compound, space group, case, method, remark, result
MnBiS2, C2/m, -, DFT (r2SCAN), doubtful, volume 22 Å³/atom
Ra2TeH2, -, "thin (101)-oriented layer, about 8 Å thick (on the ordered crystal's own axes), with I for the outermost H", DFT (PBEsol), -, electron affinity 2.0 eV
SrIn2P2, "R-3m, #166", "Zn-on-In substitution, 1 in 14", r2SCAN+D3(BJ)-ATM, doubtful, substitution energy 0.5 eV
YSc4Hf, "Amm2, #38", -, DFT (r2SCAN), -, lattice constant a 5.218 Å; lattice constant b 3.328 Å; lattice constant c 17.64 Å